{"formula": "the gas-phase dissociative ionization e⁻ + AlH(vinyl) → AlH + C2H3⁺ + 2 e⁻", "xc": "PBE0-D3(BJ)//ωB97X-D3(BJ)", "remark": "not checked against measurements", "thermochemical threshold at 0 K [eV]": 11.11}
{"formula": "the gas-phase dissociative electron attachment e⁻ + GaCl2(OH2) → GaCl(OH2)⁻ (as loosely held pieces) + Cl", "xc": "B2GP-PLYP-D3(BJ)//ωB97X-D3(BJ)", "remark": "not checked against measurements", "thermochemical threshold at 0 K [eV]": 2.00}
{"formula": "gas-phase dissociative electron attachment e⁻ + Zr(NCO)(OMe)3 → Zr(NCO)(OMe)2 + OCH3⁻", "xc": "B2GP-PLYP-D3(BJ)//ωB97X-D3(BJ)", "remark": "not checked against measurements", "thermochemical threshold at 0 K [eV]": 3.50}
{"formula": "dipolar dissociation (DD) channel e⁻ + CCl₂I₂ → Cl⁻ + [CClI₂]⁺ + e⁻ (gas phase)", "xc": "CCSD(T)//ωB97X-D3(BJ)", "remark": "not checked against measurements", "thermochemical threshold at 0 K [eV]": 6.90}
{"formula": "gas-phase negative ion formation via e⁻ + NH₂Cl → NH₂ + Cl⁻", "xc": "B2GP-PLYP-D3(BJ)//ωB97X-D3(BJ)", "remark": "not checked against measurements", "thermochemical threshold at 0 K [eV]": -1.07}
{"formula": "ionizing collision of an electron with a free PH(CF₃) molecule producing P(CF₃) + H⁺ + 2e", "xc": "PBE0-D3(BJ)//ωB97X-D3(BJ)", "remark": "not checked against measurements", "thermochemical threshold at 0 K [eV]": 16.84}
{"formula": "gas-phase negative ion formation via e⁻ + SOCl → SCl + O⁻", "xc": "B2GP-PLYP-D3(BJ)//ωB97X-D3(BJ)", "remark": "not checked against measurements", "thermochemical threshold at 0 K [eV]": 3.32}
{"formula": "the gas-phase dissociative ionization e⁻ + GeHMeCl2 → GeHCl2 + CH3⁺ + 2 e⁻", "xc": "r2SCAN-D4//ωB97X-D3(BJ)", "remark": "not checked against measurements", "thermochemical threshold at 0 K [eV]": 13.24}
{"formula": "gas-phase dissociative electron attachment e⁻ + B(OEt)3 → B(OEt)2⁻ + OEt", "xc": "ωB97M-V//ωB97X-D3(BJ)", "remark": "not checked against measurements; a structure keeps a stray imaginary mode", "thermochemical threshold at 0 K [eV]": 5.23}
{"formula": "gas-phase dissociative ionization e⁻ + Hf(NMe2)3(OEt) → Hf(NMe2)2(OEt)⁺ + NMe2 + 2 e⁻", "xc": "ωB97M-V//ωB97X-D3(BJ)", "remark": "not checked against measurements", "thermochemical threshold at 0 K [eV]": 9.51}
{"formula": "gas-phase EI fragmentation SnCl₃(NCO) + e⁻ → [SnCl₂(NCO)]⁺ + Cl + 2e⁻", "xc": "r2SCAN-D4//ωB97X-D3(BJ)", "remark": "not checked against measurements", "thermochemical threshold at 0 K [eV]": 12.21}
{"formula": "neutral loss of PH₃ on electron ionization of gaseous Ir(CO)(PH₃) (products: Ir(CO)⁺ + PH₃ + 2 e⁻)", "xc": "PBE0-D3(BJ)//ωB97X-D3(BJ)", "remark": "not checked against measurements", "thermochemical threshold at 0 K [eV]": 10.43}
{"formula": "gas-phase dissociative ionization e⁻ + TaMe3 → TaMe2 + CH3⁺ + 2 e⁻", "xc": "PBE0-D3(BJ)//ωB97X-D3(BJ)", "remark": "not checked against measurements; a ground state's spin is unsure", "thermochemical threshold at 0 K [eV]": 13.10}
{"formula": "gas-phase dissociative electron attachment e⁻ + SiH(NMe2) → SiH + NMe2⁻", "xc": "PBE0-D3(BJ)//ωB97X-D3(BJ)", "remark": "not checked against measurements", "thermochemical threshold at 0 K [eV]": 3.54}
{"formula": "gas-phase dissociative ionization e⁻ + MoO(OEt) → Mo(OEt)⁺ + O + 2 e⁻", "xc": "ωB97M-V//ωB97X-D3(BJ)", "remark": "not checked against measurements", "thermochemical threshold at 0 K [eV]": 13.63}
{"formula": "gas-phase dissociative ionization e⁻ + VO(OMe)3 → V(OMe)3 + O⁺ + 2 e⁻", "xc": "r2SCAN-D4//ωB97X-D3(BJ)", "remark": "not checked against measurements", "thermochemical threshold at 0 K [eV]": 20.50}
{"formula": "electron-induced heterolysis Ir(NH₂)₃ → Ir(NH₂)₂⁺ + NH₂⁻ in the gas phase", "xc": "r2SCAN-D4//ωB97X-D3(BJ)", "remark": "not checked against measurements; a ground state's spin is unsure", "thermochemical threshold at 0 K [eV]": 10.75}
{"formula": "ionizing collision of an electron with a free NbCl₅(AsH₃) molecule producing NbCl₄(AsH₃) + Cl⁺ + 2e", "xc": "r2SCAN-D4//ωB97X-D3(BJ)", "remark": "not checked against measurements", "thermochemical threshold at 0 K [eV]": 16.15}
{"formula": "the gas-phase dissociative ionization e⁻ + ZrCl3(StBu) → ZrCl2(StBu) + Cl⁺ + 2 e⁻", "xc": "PBE0-D3(BJ)//ωB97X-D3(BJ)", "remark": "not checked against measurements", "thermochemical threshold at 0 K [eV]": 17.94}
{"formula": "gas-phase ion-pair formation e⁻ + CH3C≡CH → CH3CC⁺ (rearranged) + H⁻ + e⁻", "case": "parent molecule: propyne", "xc": "PBE0-D3(BJ)//ωB97X-D3(BJ)", "remark": "not checked against measurements", "thermochemical threshold at 0 K [eV]": 13.67}
{"formula": "gas-phase dissociative ionization e⁻ + Si(NMe2)3(NEtMe) → Si(NMe2)3⁺ + NEtMe + 2 e⁻", "xc": "PBE0-D3(BJ)//ωB97X-D3(BJ)", "remark": "not checked against measurements", "thermochemical threshold at 0 K [eV]": 8.96}
{"formula": "gas-phase electron-impact dissociative ionization WCl₅(OH₂) + e⁻ → H₂O⁺ + WCl₅ + 2e⁻", "xc": "r2SCAN-D4//ωB97X-D3(BJ)", "remark": "not checked against measurements", "thermochemical threshold at 0 K [eV]": 12.99}
{"formula": "gas-phase ion-pair formation e⁻ + InMe(OH) → In(OH)⁺ + CH3⁻ + e⁻", "xc": "PBE0-D3(BJ)//ωB97X-D3(BJ)", "remark": "not checked against measurements", "thermochemical threshold at 0 K [eV]": 9.73}
{"formula": "gas-phase dissociative ionization e⁻ + MgCl(NEt2) → Mg(NEt2) + Cl⁺ + 2 e⁻", "xc": "r2SCAN-D4//ωB97X-D3(BJ)", "remark": "not checked against measurements", "thermochemical threshold at 0 K [eV]": 17.88}
{"formula": "the gas-phase ion-pair formation e⁻ + AlCl3(NHMe2) → AlCl3⁻ + HNMe2⁺ + e⁻", "xc": "B2GP-PLYP-D3(BJ)//ωB97X-D3(BJ)", "remark": "not checked against measurements", "thermochemical threshold at 0 K [eV]": 8.75}
{"formula": "the gas-phase dissociative ionization e⁻ + AlCl3(NCMe) → AlCl2(NCMe) + Cl⁺ + 2 e⁻", "case": "NCMe: acetonitrile", "xc": "CCSD(T)//ωB97X-D3(BJ)", "remark": "not checked against measurements", "thermochemical threshold at 0 K [eV]": 18.24}
{"formula": "gas-phase DEA channel WF₄(NH₂) + e⁻ → WF₄ + NH₂⁻", "xc": "r2SCAN-D4//ωB97X-D3(BJ)", "remark": "not checked against measurements", "thermochemical threshold at 0 K [eV]": 3.14}
{"formula": "gas-phase dissociative electron attachment e⁻ + acnac → CH3CCHC(O)CH3⁻ + NMe", "case": "parent molecule: the neutral radical of the 4-methylamino-3-penten-2-onato ligand", "xc": "B2GP-PLYP-D3(BJ)//ωB97X-D3(BJ)", "remark": "not checked against measurements", "thermochemical threshold at 0 K [eV]": 2.51}
{"formula": "gas-phase dissociative electron attachment e⁻ + BMe(NH2)2 → B(NH2)2 + CH3⁻", "xc": "PBE0-D3(BJ)//ωB97X-D3(BJ)", "remark": "not checked against measurements", "thermochemical threshold at 0 K [eV]": 4.41}
{"formula": "the gas-phase dissociative ionization e⁻ + TiF(OH)3 → TiF(OH)2⁺ + OH + 2 e⁻", "xc": "B2GP-PLYP-D3(BJ)//ωB97X-D3(BJ)", "remark": "not checked against measurements", "thermochemical threshold at 0 K [eV]": 12.43}
{"formula": "the gas-phase dissociative ionization e⁻ + pyrrole → C4H4N (SMILES C1=C[N]C=C1) + H⁺ + 2 e⁻", "xc": "ωB97M-V//ωB97X-D3(BJ)", "thermochemical threshold at 0 K [eV]": 17.49}
{"formula": "electron-induced gas-phase heterolysis of Sc(SiH₃)₃ to Sc(SiH₃)₂⁺ and SiH₃⁻ with rearrangement of the cation", "xc": "r2SCAN-D4//ωB97X-D3(BJ)", "remark": "not checked against measurements", "thermochemical threshold at 0 K [eV]": 6.68}